Calculated properties

wurtzite GaN in P63mc, Be-Mg pair (Be_{Ga}–Mg_{Ga}), total magnetic moment 0 μB for q = 0 and 1 μB for q = -1
functional: DD-r2SCAN
remark: one charge is never the lowest (negative U); the spin is unsure; one vibration describes it poorly; the carrier changes its orbital on the way; from an extrapolated curve; such barriers missed their lab check, and real ones can be far lower
classical capture barrier from the configuration-coordinate curves (electron capture at charge 0): 0.01 eV